Within r2SCAN, IrZn3 (I4/mmm) is found to have a reflectivity at 450 nm of 45 %, a reflectivity at 550 nm of 49 %, a reflectivity at 633 nm of 54 % and a reflectivity at 650 nm of 56 %.
Hf₅Ga₃S (P6₃/mcm) was studied in r2SCAN, where its reflectivity at 450 nm equals 46 %, its reflectivity at 550 nm equals 51 %, its reflectivity at 633 nm equals 53 % and its reflectivity at 650 nm equals 53 %.
Within r2SCAN, kappa-phase Zr₉Mo₄B is found to have a reflectivity at 450 nm of 59 %, a reflectivity at 550 nm of 59 %, a reflectivity at 633 nm of 59 % and a reflectivity at 650 nm of 59 %.
Within r2SCAN, Co₄Pd₃ (I4/mmm) is found to have a reflectivity at 450 nm of 63 %, a reflectivity at 550 nm of 72 %, a reflectivity at 633 nm of 75 % and a reflectivity at 650 nm of 76 %.
Within r2SCAN, Sr₂AgAu₆Zn (C2/m) is found to have a reflectivity at 450 nm of 56 %, a reflectivity at 550 nm of 63 %, a reflectivity at 633 nm of 61 % and a reflectivity at 650 nm of 60 %.
FeRh5Ga2 (I4/mmm) was studied in r2SCAN, where its reflectivity at 450 nm equals 65 %, its reflectivity at 550 nm equals 64 %, its reflectivity at 633 nm equals 64 % and its reflectivity at 650 nm equals 65 %.
LaPt4Zn (Cmmm) was studied in r2SCAN, where its reflectivity at 450 nm equals 56 %, its reflectivity at 550 nm equals 57 %, its reflectivity at 633 nm equals 57 % and its reflectivity at 650 nm equals 57 %.
Within r2SCAN, Ca3GeN (Pm-3m) is found to have a reflectivity at 450 nm of 25 %, a reflectivity at 550 nm of 16 %, a reflectivity at 633 nm of 11 % and a reflectivity at 650 nm of 12 %.